Computed values

Task: estimate the DFT (LDA) result for fluorite-type AuIn2 (uniaxially strained by +0.75% along [111]).
Answer: calculated VBM–CBM gap 0.00 eV
Measurements on unstrained AuIn2 (Fm-3m) find a band gap of 0 eV (a metal, no gap).

Task: estimate the DFT-HSE06 result for Al7P4Sb3 (space group R3) (-3% biaxial strain in the (11-20) plane, other dimensions held).
Answer: calculated VBM–CBM gap 1.56 eV

Q: What does r²SCAN+rVV10 give for trigonal MoSn4S8Se2 (space group #156)?
A: The ρ_calc is 4.826 g/cc, the average nearest-neighbor distance is 2.558 Å, the cell parameter a is 3.619 Å, the cell parameter along the c axis is 29.90 Å and the Mo-site bond length averaged over the 6 nearest neighbours is 2.539 Å.

Task: estimate the DFT-HSE06 result for Ta4Os2NiPdSn4 (space group I-4) (+3% biaxial strain in the (001) plane).
Answer: calculated minimum direct energy gap 1.234 eV, energy relative to the unstrained structure 29.62 meV/atom and average in-plane stress (σ_xx + σ_yy)/2 (tensile > 0) 7.975 GPa

Task: estimate the vdW-DF-cx result for In2TeSe (space group Ima2).
Answer: calculated VBM–CBM gap 0.00 eV

Q: What does HSE06+D3 give for monoclinic Sb4As2TeS3 (space group #8) (uniaxially strained by +1.6% along [010], zero transverse strain)?
A: The calculated VBM–CBM gap is 0.65 eV.

Q: What does DFT-HSE06 give for rhombohedral Sr4PdAg3 (space group #166)?
A: The single-crystal elastic constant C33 is 48.06 GPa, the single-crystal elastic constant C44 is 12.18 GPa, the Voigt-Reuss-Hill Poisson ratio ν_VRH is 0.314, the v_L (polycrystal) is 2.850 km/s, the transverse sound velocity v_t of the polycrystalline aggregate is 1.485 km/s and the Θ_D (elastic) is 159.5 K.

Task: estimate the r²SCAN+D3(BJ) result for monoclinic Cu2V2Se3S3 (space group #6) (uniaxially strained by -0.75% along [001]).
Answer: density of states N(E) averaged over approximately E_F ± 0.2 eV 0.539 states/eV per atom, energy relative to the unstrained structure 0.272 meV/atom and longitudinal stress in uniaxial tension (+) or compression (−) -0.662 GPa

Q: What does GLLB-SC give for hexagonal CsSrCO3F (space group #187) (-3% isotropic strain within the (11-20) plane)?
A: The conduction-band effective mass is 0.55 m_0.

Task: estimate the r²SCAN+D3(BJ) result for rhombohedral SiBiSe3 (space group #148) (remark: doubtful: two programs disagree under rev-vdW-DF2).
Answer: hole effective mass m_h* harmonically averaged over directions 0.503 m_0

Q: What does MACE-MPA-0 (machine-learned potential) give for trigonal CaZn5O6 (space group #156) (remark: without LO-TO splitting)?
A: The highest phonon wavenumber at q = 0 (without LO–TO splitting) is 548 cm⁻¹.

Task: estimate the DFT-r2SCAN result for FeGaO4 (space group I41md).
Answer: average volume per atom 9.5 Å³/atom

Q: What does DFT-PBEsol give for orthorhombic InAl7As8 (space group #25)?
A: The ΔH_f is -0.40 eV/atom.

Q: What does WC give for rhombohedral Zr4VN5 (space group #166) (remark: doubtful: it includes the strain energy of another functional's geometry)?
A: The ΔH_f is -1.97 eV/atom.

Q: What does DFT-r2SCAN give for orthorhombic Co3Au2AgPb2 (space group #38)?
A: The ρ_calc is 12.16 g/cc, the average nearest-neighbor distance is 2.588 Å, the cell parameter a is 4.206 Å, the unit-cell edge length b is 5.959 Å, the cell parameter along the c axis is 11.91 Å and the mean distance between the Co site and its first-shell neighbors is 2.716 Å.

Task: estimate the PET-OMat-S (machine-learned potential) result for FeNi7B4 (space group Cmm2).
Answer: average volume per atom 8.8 Å³/atom

Q: What does mBEEF give for orthorhombic Ni2MnFe (space group #25)?
A: The magnetization M is 1.86 μB per atom.

Q: What does DFT-PBEsol give for FeIrNiGa (space group F-43m)?
A: The ΔH_f is -0.20 eV/atom.

Q: What does DFT-r2SCAN give for BeAg2SiS4 (space group P1)?
A: The average volume per atom is 19.2 Å³/atom.

Task: estimate the DFT-PBEsol result for SrB2MnO6 (space group R-3) (spins up-up-down).
Answer: average nearest-neighbor distance 1.546 Å

Task: estimate the DFT-r2SCAN result for rhombohedral Hf2GaAl3 (space group #166) (remark: doubtful).
Answer: density of states N(E) averaged over approximately E_F ± 0.2 eV 0.255 states/eV per atom

Task: estimate the DFT-HSE06 result for orthorhombic YInPb2O7 (space group #74).
Answer: average volume per atom 13.3 Å³/atom

Q: What does DFT-r2SCAN give for monoclinic Hf4Te3Se5 (space group #6)?
A: The calculated minimum direct energy gap is 0.457 eV.

Q: What does DFT-r2SCAN give for tetragonal BaCuAg2In (space group #107) (uniaxially strained by +3% along [001])?
A: The average volume per atom is 24.5 Å³/atom.